Calculated properties

Crystal; Symmetry; Functional; Mean atomic spin moment of molybdenum including its induced spin density [Bohr magnetons]
F6LiMoSr; P312, trigonal; r²SCAN+U; 3